vdW-DF2 gives Pt5Ag2 (I4/mmm) a density of states within about 0.2 eV of the Fermi energy of 1.213 states/eV per atom.
r2SCAN gives CoTe5 (P2/m) (pressurized to 1 GPa) a density of states within about 0.2 eV of the Fermi energy of 0.501 states/eV per atom.
r2SCAN gives AuNa2PO4 (I-42m) a ρ of 5.114 g/cc, a ⟨d_NN⟩ of 1.832 Å, a cell parameter a of 4.864 Å, a cell length c of 9.277 Å and a ⟨d_NN⟩ (Au site, 4-fold coordination) of 2.382 Å.
AM05 predicts that WGe5C6 (C222) (at 6 GPa) has a calculated band gap of 0.00 eV.
r2SCAN gives B2NP (I-42d) (pressurized to 6 GPa) a calculated min. direct gap of 2.715 eV.
rMS-RPBEl gives Lu3O4Br (P4/mmm) a formation enthalpy of -2.97 eV per atom.
PBEsol predicts that Bi2SO6 (C2/c) has a static dielectric constant ε_0 of 38.0.
DD-r2SCANH predicts that zincblende CdS (F-43m) has a calculated band gap of 2.60 eV. In the lab, CdS (F-43m) shows a band gap of 2.42 eV (sphalerite, 298 K).